* cubic SrCaScCuO₆ (No. 216): LDA+U calculated electronic band gap 0.00 eV
* (010) monoclinic In₃SbS₆ surface (No. 11), t_film = 3.8 Å: DFT (LDA) electron affinity 4.30 eV
* (100) monoclinic MgSbSe₂I surface (No. 12), t_film = 13.2 Å: DFT (r2SCAN) surface formation energy 0.18 J/m²
* rhombohedral Ta₂VC₂ (tantalum vanadium carbide) (No. 166): r2SCAN+SOC (remark: doubtful: it includes the strain energy of another functional's geometry) ΔEf -0.67 eV atom⁻¹
* monoclinic LiSr₂Fe₂N₃ (lithium strontium iron nitride) (No. 15), Co replacing Fe (CoFe), 1 out of 8: DFT-PBEsol ΔE_sub 0.27 eV
* tetragonal La₂Ir₃CoSi₄ (lanthanum iridium cobalt silicide) (No. 115), neutral vacancy on the Si sublattice (VSi) (next to 2 Co, 2 Ir and 1 Si), relative to the pure elements, supercell of 30 atoms: PET-OMat-S (machine-learned potential) E_f 3.01 eV
* tetragonal Ag₂TlAlS₄ (silver thallium aluminum sulfide) (No. 82): DFT-PBEsol (remark: doubtful) directionally averaged hole effective mass (harmonic mean) 0.383 mₑ
* rhombohedral Mg₃In₂O₆ (magnesium indium oxide) (No. 160), Pb replacing In (PbIn) (5-fold site), 1 out of 6: DFT (r2SCAN) (remark: doubtful: the moment doesn't fit the electron count, so bands are partly filled on this k-mesh) calculated largest energy gap near the Fermi level 1.175 eV, calculated HOMO-LUMO gap 0.000 eV
* triclinic Hg₆ZnCdTe₈ (mercury zinc cadmium telluride) (No. 1): DFT (r2SCAN) average bond length from Cd to its 4 closest atoms 2.839 Å
* (010) orthorhombic V-Cr compound VCr surface (No. 74), t_film = 8.1 Å: DFT (r2SCAN) E_vac − EF 4.72 eV
* orthorhombic MgNb₂S₄ (magnesium niobium sulfide) (No. 58), neutral Nb-on-Mg antisite (NbMg), relative to the pure elements, supercell of 28 atoms: hybrid DFT (HSE06) (remark: doubtful: it includes the strain energy of another functional's geometry) E_f 1.66 eV
* Ba-Mg-Au compound BaMg₂Au, slab cut parallel to the (001) plane, ~13 Å thick, indexed on the ordered crystal's axes: rev-vdW-DF2 E_vac − EF 3.34 eV
* hexagonal Hf-Pd-In compound Hf₆PdIn₂ (No. 189), neutral H interstitial (Hᵢ), calculated in a cell of 27 atoms: TM density of states within about 0.4 eV of the Fermi energy 0.870 states/eV per atom
* V3Au2 (I4/mmm), (110) surface, 6.5 Å film: TM density of states within about 0.2 eV of the Fermi energy 0.753 states/eV per atom
* Sn2Ge3STe4 (Cm): DFT-PBEsol (remark: doubtful: the cells may differ in a second way, such as a distortion that only some of them made, so their differences needn't come from the stated change) calculated electronic band gap 0.25 eV
* tetragonal Rh-Ag-Ga compound Rh₂AgGa₂ (No. 127), neutral vacancy on the Ga sublattice (VGa), calculated in a cell of 30 atoms: DFT-PBEsol density of states within about 0.4 eV of the Fermi energy 0.448 states/eV per atom
* Hf₃Ti₂S₁₀ (hafnium titanium sulfide), Cl replacing S (ClS) (site 3 of 5) in a sheet, 1 out of 20: r2SCAN+D3(BJ) E_vac − EF 5.48 eV
* monoclinic K₂SnBr₄ (potassium tin bromide) (No. 12), (100) facet, t_film = 12.4 Å: DFT (r2SCAN) surface formation energy 0.11 J/m²
* rhombohedral Pd-In compound Pd₄In₃ (No. 148): BEEF-vdW density of states within about 0.4 eV of the Fermi energy 0.371 states/eV per atom
* MnNiSe3S (Cm): PET-OMat-S (machine-learned potential) (remark: doubtful: it includes the strain energy of another functional's geometry) ΔEf -0.36 eV atom⁻¹
* gamma′-tetracobalt nitride, Ir replacing Co (IrCo) (12-fold site), 1 out of 32: AM05 (remark: doubtful: it includes the strain energy of another functional's geometry) ΔE_sub 0.48 eV
* triclinic AgLiCdSiSeS₃ (No. 1): DFT (r2SCAN) average bond length from Se to its 4 closest atoms 2.527 Å
* Mn3FeSi4 (R3), Ru substituting for Fe, 1 in 4: DFT-PBEsol a-axis length 6.330 Å, unit-cell edge length c 7.730 Å, average distance from the dopant site to its 13 nearest neighbors 2.597 Å, change in average atomic volume 1.376 %
* Co5InAl4 (P4/mmm), (110) surface, 6.0 Å film: hybrid DFT (HSE06) E_vac − EF 4.57 eV